First-principles data

[HSE06 on r2SCAN geometries] amorphous InGaZnO4 of low density (4.75 g/cm³), Ga atom (neighbours O at 1.81, 1.87, 1.90 and 1.93 Å; nearest metal Zn at 2.94 Å; 3.75 Å from the defect) at an O vacancy (charge +2; the missing O was bonded to 1 In and 2 Ga; nearest metals In at 2.0 Å, Ga at 2.7 Å, Ga at 3.0 Å, Ga at 3.2 Å and Ga at 3.7 Å) (remark: such values missed their lab check; a learned potential made the glass; includes a lasting rearrangement of the glass): quadrupole interaction constant C_Q of the ⁷¹Ga nucleus = 31.9 MHz, asymmetry ηQ of the quadrupole coupling tensor = 0.62